Calculated properties

Calculations on trigonal Ga2FeS4 with DFT (LDA) yield a near-Fermi-level density of states (DOS, window half-width ≈ 0.2 eV) of 0.594 states/eV per atom, an electron spin polarization in an energy window around EF of -46.98 % and a maximum spin magnetic moment on a single atom of 3.167 μ_B.
Calculations on trigonal SnPdNiAu(11-20) (No. 156) (4.0 Å thick film) with DFT-PBEsol (remark: doubtful) yield a near-Fermi-level density of states (DOS, window half-width ≈ 0.2 eV) of 0.670 states/eV per atom.
Calculations on orthorhombic CuSrO2 with PBE+D3(BJ) yield a near-Fermi-level density of states (DOS, window half-width ≈ 0.2 eV) of 0.174 states/eV per atom.
Calculations on hexagonal WP (No. 187) with DFT-PBEsol yield a near-Fermi-level density of states (DOS, window half-width ≈ 0.2 eV) of 0.377 states/eV per atom and an average Fermi velocity of 6.888 10⁵ m/s.
With DFT-PBE, we obtain for monoclinic AlBAs2(110) (No. 12) (7.0 Å thick film) a near-Fermi-level density of states (DOS, window half-width ≈ 0.2 eV) of 0.197 states/eV per atom.
With PBE+D4, we obtain for a sheet of In2Te3 (R-3m) (3 layers) a near-Fermi-level density of states (DOS, window half-width ≈ 0.2 eV) of 0.329 states/eV per atom.
With DFT (LDA), we obtain for trigonal Al4N3P (No. 156) a near-Fermi-level density of states (DOS, window half-width ≈ 0.2 eV) of 0.074 states/eV per atom.
Calculations on the (10-10) surface of NiAs-type NiTe (P63/mmc) (13.8 Å film) with DFT-PBEsol yield a near-Fermi-level density of states (DOS, window half-width ≈ 0.2 eV) of 0.631 states/eV per atom.
With DFT-PBE, we obtain for the (110) surface of W2Ni (I4/mmm) (9.0 Å film) a near-Fermi-level density of states (DOS, window half-width ≈ 0.2 eV) of 1.756 states/eV per atom.
With PW91, we obtain for the (100) surface of Ni3Fe (Pmmn) (8.0 Å film) a near-Fermi-level density of states (DOS, window half-width ≈ 0.2 eV) of 1.039 states/eV per atom, an electron spin polarization in an energy window around EF of -64.81 % and a maximum spin magnetic moment on a single atom of 2.887 μ_B.
With DFT-PBEsol, we obtain for hexagonal GaNiTi(10-10) (No. 189) (5.8 Å thick film) a near-Fermi-level density of states (DOS, window half-width ≈ 0.2 eV) of 1.193 states/eV per atom.
With DFT-PBE, we obtain for monoclinic NiCoSi2 (No. 4) a near-Fermi-level density of states (DOS, window half-width ≈ 0.2 eV) of 0.406 states/eV per atom.
Calculations on the (001) surface of TiSiGe (P2/c) (9.0 Å film) with DFT-PBE yield a near-Fermi-level density of states (DOS, window half-width ≈ 0.2 eV) of 0.561 states/eV per atom.
Calculations on a (001) film of Cu3Al2 (about 10 Å thick ({103} on the underlying tetragonal axes)) with DFT-r2SCAN yield a near-Fermi-level density of states (DOS, window half-width ≈ 0.2 eV) of 0.300 states/eV per atom.
With DFT-PBE, we obtain for rhombohedral FeNi(10-10) (No. 166) (3.6 Å thick film) a near-Fermi-level density of states (DOS, window half-width ≈ 0.2 eV) of 1.213 states/eV per atom, an electron spin polarization in an energy window around EF of -71.60 % and a maximum spin magnetic moment on a single atom of 2.888 μ_B.
Calculations on the (101) surface of Zr2Fe (I4/mcm) (6.3 Å film) with DFT-PBEsol yield a near-Fermi-level density of states (DOS, window half-width ≈ 0.2 eV) of 1.336 states/eV per atom.
With BLYP, we obtain for a film, in (001) orientation, of Cu2Co (thickness t ≈ 11 Å) a near-Fermi-level density of states (DOS, window half-width ≈ 0.2 eV) of 0.896 states/eV per atom, an electron spin polarization in an energy window around EF of -62.85 % and a maximum spin magnetic moment on a single atom of 1.526 μ_B.
With DFT-r2SCAN, we obtain for rhombohedral RhRu(11-20) (No. 166) (6.7 Å thick film) a near-Fermi-level density of states (DOS, window half-width ≈ 0.2 eV) of 1.463 states/eV per atom.
Calculations on the (010) surface of Fe2PtNi (C2/m) (5.4 Å film) with DFT-PBE yield a near-Fermi-level density of states (DOS, window half-width ≈ 0.2 eV) of 0.958 states/eV per atom, an electron spin polarization in an energy window around EF of -62.19 % and a maximum spin magnetic moment on a single atom of 3.005 μ_B.
Calculations on orthorhombic AlCoRu(001) (No. 63) (8.5 Å thick film) with DFT-PBEsol yield a near-Fermi-level density of states (DOS, window half-width ≈ 0.2 eV) of 1.143 states/eV per atom, an electron spin polarization in an energy window around EF of -28.00 % and a maximum spin magnetic moment on a single atom of 1.612 μ_B.
With DFT-PBE, we obtain for a film, in (001) orientation, of NiY (approx. thickness 11 Å, Si instead of the outermost Ni) a near-Fermi-level density of states (DOS, window half-width ≈ 0.2 eV) of 0.844 states/eV per atom.
Calculations on trigonal NbTi2CN2 (No. 164) with optB88-vdW yield a near-Fermi-level density of states (DOS, window half-width ≈ 0.2 eV) of 0.377 states/eV per atom.
With PW91, we obtain for orthorhombic TiSi(010) (No. 65) (8.4 Å thick film) a near-Fermi-level density of states (DOS, window half-width ≈ 0.2 eV) of 0.866 states/eV per atom.
With DFT-PBEsol, we obtain for C11b CuHf2 a near-Fermi-level density of states (DOS, window half-width ≈ 0.2 eV) of 0.490 states/eV per atom and an average Fermi velocity of 4.005 10⁵ m/s.